Calculated properties

formula & case & functional & remark & preferred charge state in the p-type limit (Fermi level at the GaN VBM) [e] & favored charge state under n-type-limit conditions, E$_F$ = E$_C$ of GaN [e] \\
\hline
Ga on Si's site near the interface of Si3N4 on the polar faces of GaN & 5.0 Å into the amorphous Si3N4 from interface 2, the N face, (000-1), of GaN against Si3N4, at a site bonded to 4 N & r²SCAN & one site in one model; shallow levels aren't counted & 1 & -1 \\
•N≡Ga3 dangling bond with an added F, near the interface of HfO$_2$ on GaN(0001) & 1.2 Å from the HfO$_2$/N-face GaN(000-1) interface (interface 2), on the GaN side & HISS & one site in one model; shallow levels aren't counted; a lower structure may be missing; the passivant also bonds to other atoms; the passivant doesn't stay bonded at the defect; the defect moves or rebonds away from this site; its depth differs with its charge & 0.00 & -2 \\
H-decorated V_N near the interface between SiO$_2$ and the polar GaN surfaces & 3.9 Å from the SiO$_2$/Ga-face GaN(0001) interface (interface 1), on the GaN side & HISS & one site in one model; shallow levels aren't counted; the passivant doesn't stay bonded at the defect & 2 & 0.00 \\
O vacancy with added H and F near the interface of Al2O3 on GaN(0001) & 0.8 Å into amorphous Al$_2$O$_3$ from interface 1 (Ga face, (0001), of GaN) & TASK & one site in one model; shallow levels aren't counted & 2 & 0.00 \\
interstitial O atom near the interface of Al$_2$SiO$_5$ with GaN(0001) & 1.3 Å on the Al$_2$SiO$_5$ side of interface 2 (N-face GaN(000-1)/a-Al$_2$SiO$_5$), bonded to 2 Al + 1 Si at charge +2 and to 3 Al at charge -2 & HISS & one site in one model; shallow levels aren't counted; includes a wider rearrangement of the stack; the defect moves or rebonds away from this site; its depth differs with its charge & 1 & -2 \\